Simulation summary

1. tetragonal Rb₂CdF₄ [I4/mmm]: r²SCAN+rVV10 orientationally averaged effective hole mass (harmonic average) 0.979 m₀
2. orthorhombic Al₂PAs [Pca2₁]: GGA-PBEsol orientationally averaged effective hole mass (harmonic average) 0.370 m₀, Hill shear modulus 45.76 GPa, aggregate Young's modulus Y (VRH) 114.9 GPa, Poisson's ratio ν_H in the Hill approximation 0.256, Vickers hardness predicted by an empirical model 6.910 GPa
3. triclinic Te₄O₆ClF₃ [P1]: r²SCAN+D3(BJ) (remark: doubtful) orientationally averaged effective hole mass (harmonic average) 2.937 m₀
4. orthorhombic HfSnO₄ [Pnc2]: GGA-PBEsol (remark: doubtful) orientationally averaged effective hole mass (harmonic average) 2.365 m₀
5. rhombohedral Sr₃CaN₂H₂ [R3̄m]: r²SCAN (remark: doubtful) orientationally averaged effective hole mass (harmonic average) 3.449 m₀
6. SnGeTe2S2 [C2]: DFT-LDA (remark: doubtful: the gap is so narrow that the bands may be inverted) orientationally averaged effective hole mass (harmonic average) 0.659 m₀
7. tetragonal CaAgAsO₄ [I4̄]: GGA-PBEsol orientationally averaged effective hole mass (harmonic average) 4.634 m₀, Hill shear modulus 5.41 GPa, aggregate Young's modulus Y (VRH) 15.67 GPa, C11 73.86 GPa, C12 55.57 GPa
8. K2AuI3Br2 [P-1]: mBEEF (remark: doubtful) orientationally averaged effective hole mass (harmonic average) 0.156 m₀
9. monoclinic NaAg₂Bi₃ZrS₈ [C2/m]: GGA-PBEsol orientationally averaged effective hole mass (harmonic average) 0.217 m₀, mixing energy relative to Ag₃Bi₃ZrS₈ and Na₃Bi₃ZrS₈ in the R3̄m structure 7.443 meV/atom
10. monoclinic Li₄Sr₄As₃P [Pm]: GGA-PBEsol orientationally averaged effective hole mass (harmonic average) 0.300 m₀, Hill shear modulus 30.85 GPa, aggregate Young's modulus Y (VRH) 74.61 GPa, highest zone-center phonon frequency of the computed cell 364.9 1/cm, mixing energy relative to LiSrAs and LiSrP in the Pnma structure 2.002 meV/atom, Poisson's ratio ν_H in the Hill approximation 0.209
11. orthorhombic WMoS₂Se₂ [Pmc2₁]: r²SCAN+rVV10 orientationally averaged effective hole mass (harmonic average) 0.844 m₀
12. monoclinic GaS [C2/m], freestanding sheet, layer number N = 1: rVV10 (remark: doubtful) orientationally averaged effective hole mass (harmonic average) 0.803 m₀
13. monoclinic NaTaOCl₄ [C2/m], freestanding sheet, layer number N = 1: rev-vdW-DF2 (remark: doubtful) orientationally averaged effective hole mass (harmonic average) 1.740 m₀
14. monoclinic Cd₆TeS₄Se [Cm]: DFT-LDA (remark: doubtful) orientationally averaged effective hole mass (harmonic average) 0.208 m₀
15. Zn3CdHg2S6 [P1]: GGA-PBEsol orientationally averaged effective hole mass (harmonic average) 0.297 m₀, Hill shear modulus 23.82 GPa, aggregate Young's modulus Y (VRH) 64.06 GPa, highest zone-center phonon frequency of the computed cell 322.7 1/cm, mixing energy relative to Cd₂HgS₃ and Zn₂HgS₃ in the Cmc21 structure 4.352 meV/atom, Poisson's ratio ν_H in the Hill approximation 0.344
16. orthorhombic Na₂LiNb₃Rh₃In₃ [Imm2]: r²SCAN+SOC (remark: doubtful) orientationally averaged effective hole mass (harmonic average) 0.360 m₀
17. monoclinic TiGeTe₆ [C2/m], freestanding sheet, layer number N = 1: rVV10 orientationally averaged effective hole mass (harmonic average) 0.131 m₀
18. trigonal Ba₈CaSe₃Te₆ [P31m]: r²SCAN orientationally averaged effective hole mass (harmonic average) 0.483 m₀, mixing energy relative to Ca₃SeTe₂ and Ba₃SeTe₂ in the P3̄m1 structure 19.26 meV/atom
19. rhombohedral HfPt₂S₆ [R3̄]: r²SCAN+D3(BJ)-ATM orientationally averaged effective hole mass (harmonic average) 1.111 m₀
20. tetragonal Mg₂HgZn₂Se₅ [I4̄m2]: SOGGA orientationally averaged effective hole mass (harmonic average) 0.294 m₀
21. tetragonal Al₅As₄P [I4̄]: r²SCAN+rVV10 orientationally averaged effective hole mass (harmonic average) 0.285 m₀
22. cubic FrTlCl₃ [Fm3̄m]: GGA-PBEsol orientationally averaged effective hole mass (harmonic average) 0.582 m₀, Hill shear modulus 7.19 GPa, aggregate Young's modulus Y (VRH) 19.31 GPa, C11 41.91 GPa, C12 9.69 GPa
23. orthorhombic In₃Al₂P₃Sb₂ [Imm2]: GGA-PBEsol orientationally averaged effective hole mass (harmonic average) 0.143 m₀
24. monoclinic Y₂ScAlO₆ [P2₁/c]: WC orientationally averaged effective hole mass (harmonic average) 1.035 m₀
25. orthorhombic KNa₄I₅ [Immm]: r²SCAN+D3(BJ)-ATM orientationally averaged effective hole mass (harmonic average) 0.876 m₀
26. monoclinic Pb₄Cd₂TeSSe₄ [C2]: WC (remark: doubtful: the gap is so narrow that the bands may be inverted) orientationally averaged effective hole mass (harmonic average) 0.227 m₀
27. monoclinic Hf₂ZrTi₂S₁₀ [C2/m], freestanding sheet, layer number N = 1: r²SCAN+D3(BJ) orientationally averaged effective hole mass (harmonic average) 0.232 m₀
28. tetragonal NaAg₂Cl₃ [I4/mmm]: GGA-PBEsol orientationally averaged effective hole mass (harmonic average) 0.701 m₀, Hill shear modulus 11.38 GPa, aggregate Young's modulus Y (VRH) 31.48 GPa, C11 56.85 GPa, C12 41.53 GPa
29. tetragonal SnCd₃Se₄ [I4̄2m]: HLE16 orientationally averaged effective hole mass (harmonic average) 1.169 m₀
30. orthorhombic In₂Te₅ [Cmc2₁]: rev-vdW-DF2 (remark: doubtful) orientationally averaged effective hole mass (harmonic average) 0.355 m₀
31. orthorhombic HfSnGe₂O₈ [Imm2]: GGA-PBEsol orientationally averaged effective hole mass (harmonic average) 1.571 m₀, Hill shear modulus 97.92 GPa, aggregate Young's modulus Y (VRH) 253.8 GPa, Poisson's ratio ν_H in the Hill approximation 0.296, polycrystalline P-wave velocity 6.837 km/s
32. monoclinic Li₃Al₂GaO₆ [Cm]: r²SCAN (remark: doubtful) orientationally averaged effective hole mass (harmonic average) 1.548 m₀